When Na$_{2}$TaNbO$_{6}$ (space group P4/mmm) (+2.25% shear strain between [001] and [100]) is calculated with PET-OMAD-S (machine-learned potential), the strain-induced change in total energy is 1.398 meV atom⁻¹ and the shear stress τ is 1.619 GPa.